Formula; Symmetry; System; Method; Remark; Equilibrium activation energy for diffusion by the C vacancy mechanism, relative to its most stable site (Ti-rich limit) [eV]; Q (V_C mechanism, equilibrium, C-rich, from the most stable site) [eV]
titanium(IV) carbide; Fm-3m; Ni impurity, rich limits set by the pure elements or spontaneous vacancies, ignoring other compounds; RPBE on r2SCAN geometries; the same calculation in r2SCAN missed its lab check; 1.92; 2.90